Simulation summary

LC-ωPBE-D3(BJ)/SMD//B3LYP-D4 run on wet-etch step in which H3PO4 in water breaks the Ge-O bond of Ge(OH)3-OSiH3 (cluster model of the oxide formed on SiGe), 1 M etchant, 6 more waters treated explicitly, associative channel (remark: this method missed its lab check) finished: Gibbs free energy of the reactant complex relative to the separated reactants at 25 °C = 25.6 kJ/mol, first transition-state free energy referenced to the reactants at infinite separation (germanium–oxygen bond formation, 25 °C) = 47.6 kJ/mol, free-energy difference at 25 °C (first intermediate, an adduct, minus separated reactants) = 29.3 kJ/mol, Gibbs free energy of the second transition state (H transfer) relative to the separated reactants at 25 °C = 43.9 kJ/mol, ΔG(separated reactants → adduct Int2) at 25 °C = 42.3 kJ/mol, free energy of the third transition state (Ge-O bond breaking) with respect to the isolated reactants at 25 °C = 52.8 kJ/mol